| crystal | symmetry | case | functional | remark | result |
|---|---|---|---|---|---|
| Mo2N3Zr | P6_3/mcm | - | HSE | - | formation energy -0.70 eV atom⁻¹ |
| BiMg2N | R-3m | - | MS1 | - | density of states N(E) averaged over approximately E_F ± 0.2 eV 0.139 states/eV per atom |
| Cs3AgF4 | Immm | (100) surface, 8.1 Å film | HSE | - | electron affinity 0.88 eV |
| (001)-oriented AgScTe2 surface | P-42_1m | film 13.7 angstroms in thickness | r²SCAN+D3(BJ) | - | ionization potential 5.30 eV |
| CaLa2Pt2 | P4/mbm | - | r²SCAN | - | formation energy -1.03 eV atom⁻¹ |
| HfZrCl4Br4 | P2 | - | PET-MAD-S 1.6+D3(BJ) (machine-learned potential) | - | bulk modulus B_0 13 GPa |
| HfZr2C2N | P3m1 | neutral O interstitial, 24-atom cell | HSE | - | density of states N(E) averaged over approximately E_F ± 0.4 eV 0.119 states/eV per atom |
| (100)-oriented CaHf2Ir2 surface | I4/mmm | film 4.4 angstroms in thickness | optB86b-vdW | doubtful | density of states N(E) averaged over approximately E_F ± 0.2 eV 0.943 states/eV per atom |
| AuLa2Si2Zn | P-6m2 | - | WC | - | density of states N(E) averaged over approximately E_F ± 0.4 eV 0.684 states/eV per atom |
| Pd5SiZn2 | Pbam | - | HSE | - | calculated energy gap 0.00 eV |
| PbMn2Br6 | C2/m | sheet, 1 layer | r²SCAN+D3(BJ) | - | cleavage energy 0.19 J m-2 |
| Nb2O6V | P4_2/mnm | - | r²SCAN | not the ground state | lattice parameter a 4.768 Å; lattice constant c 9.062 Å |